Simulation summary

At the DFT (PBE) level, hexagonal MnS (P63/mmc, hexagonal) (with the lattice vectors of MnSe) shows a magnetic moment per atom of 0.00 μB/atom. According to r2SCAN meta-GGA, monoclinic SrHf5 (P2/m, monoclinic) ([010] axis strained by +2.25%, remaining dimensions unchanged) has an average DOS within approximately ±0.2 eV of the Fermi level of 1.140 states/eV per atom, a strain energy per atom of 5.100 meV atom⁻¹ and a σ (uniaxial, tension positive) of 3.011 GPa. According to DFT (PBEsol), Ni2NBr (P3m1) (remark: doubtful) has an avg. Fermi velocity v_F of 2.337 10⁵ m/s. According to optB88-vdW, monoclinic ZrSn3S8 (C2/m, monoclinic) (-0.5% [010] uniaxial strain) has a mean atomic volume of 23.4 Å³/atom. According to PBE+U, monoclinic FeB2O4 (C2/c, monoclinic) has a maximum local spin moment of 3.760 Bohr magnetons. According to PET-OMAD-S (machine-learned potential), a two-dimensional (2D) nanosheet of MoSeTe has a mean in-plane stiffness (2D Young's modulus) of 96.25 N/m. At the DFT (PBE) level, a two-dimensional (2D) nanosheet of ordered In0.5Ga0.5S shows a computed smallest direct gap of 1.897 eV. According to DFT-LDA, alpha-RhBi2 (-1.5% (001) biaxial strain) has an average DOS within approximately ±0.4 eV of the Fermi level of 0.368 states/eV per atom. At the WC level, HfZr2TiO8 (Pm) (-3% biaxial strain in the (001) plane) shows a computed energy gap of 3.69 eV. According to DFT (PBEsol), mu-Nb6Fe7 (R-3m, rhombohedral) has a computed energy gap of 0.00 eV. At the GFN1-xTB (tight binding) level, rock-salt TiN (Fm-3m, cubic) (+0.75% (110) biaxial strain) shows a strain energy per atom of 1.657 meV atom⁻¹ and an avg. in-plane stress (+ = tension) of 2.845 GPa. According to DFT (PBEsol), monoclinic PtAgCu4 (Pm, monoclinic) has a mean atomic volume of 12.9 Å³/atom.